HSE predicts that a freestanding sheet of ordered GaTe0.5Se0.5 has an ionization potential of 6.0 eV.